Calculated properties

reaction Rh(chd)* → Rh(cyclo[CH2CHCHCHCHCH])* + H* on Rh(111), chd: 1,3-cyclohexadiene | optB88-vdW//rev-vdW-DF2 (remark: this method puts whole depositions too far uphill) | reaction energy at infinite separation of the adsorbed species -0.33 eV